DFT results

crystal & system & functional & remark & result \\
\hline
amorphous In-Zn oxide (In:Zn = 1:5) & O atom (of a hydroxyl; neighbours Zn at 2.03 Å (which has 4 O), In at 2.24 Å (6 O), In at 2.26 Å (5 O); H at 1.011 Å; 1.01 Å from the defect) at interstitial H (charge +1; as a hydroxyl; nearest metals Zn at 2.3 Å, Zn at 2.4 Å, In at 2.5 Å, In at 2.7 Å and Zn at 2.9 Å) & r²SCAN with a full core hole & such values missed their lab check; a learned potential made the glass & O K-edge absorption onset shift relative to the same atom without the defect 1.55 eV; O K-edge XAS centroid shift vs. the same atom in the defect-free structure 1.35 eV \\
In-Ga-O in the amorphous phase (In:Ga at. ratio 2:1) & O atom (neighbours In at 2.08 Å (which has 5 O), In at 2.11 Å (5 O), In at 2.18 Å (6 O); 2.24 Å from the defect) at an O vacancy (charge +2; the missing O was bonded to 3 In; nearest metals In at 2.2 Å, In at 2.3 Å, In at 2.5 Å, In at 3.4 Å and In at 3.4 Å) & r²SCAN with half a core hole & such values missed their lab check; a learned potential made the glass & O K-edge absorption onset shift relative to the same atom without the defect -0.32 eV; O K-edge XAS centroid shift vs. the same atom in the defect-free structure 0.32 eV \\
In-Zn-O in the amorphous phase (In:Zn at. ratio 5:1) & O atom (neighbours Zn at 2.06 Å (which has 4 O), In at 2.17 Å (5 O), In at 2.22 Å (6 O), In at 2.33 Å (5 O); 2.49 Å from the defect) at an O vacancy (charge 0; the missing O was bonded to 3 In and 1 Zn; nearest metals In at 2.1 Å, Zn at 2.1 Å, In at 2.1 Å, In at 2.4 Å and In at 3.8 Å) & r²SCAN with half a core hole & such values missed their lab check; a learned potential made the glass; it may ionize in a larger cell & O K-edge absorption onset shift relative to the same atom without the defect -0.33 eV; O K-edge XAS centroid shift vs. the same atom in the defect-free structure -0.55 eV \\
amorphous In-Ga-Zn oxide (In:Ga:Zn = 2:1:3) & hydroxyl's O at interstitial H (charge +1) & r²SCAN with a full core hole & such values missed their lab check; a learned potential made the glass; some sites include a lasting rearrangement of the glass & O K-edge onset shift relative to the same atom without the defect, averaged over 29 sites 1.77 eV; shift in the O K-edge onset energy relative to the same atom in the defect-free structure, lowest value among 29 sites 1.03 eV; highest value over 29 sites of the oxygen K-edge X-ray absorption onset shift, referenced to the same atom without the defect 2.54 eV; standard deviation (1σ) of the O K-edge absorption onset shift over 29 sites 0.32 eV; avg. O K-edge XAS ΔE$_{onset}$ (8 sites bonded to 2 In + 1 Zn, ref. same atom without defect) 1.74 eV; per-atom defect-induced shift of the O K-edge onset, averaged over the 3 O sites coordinated by 3 In 2.07 eV \\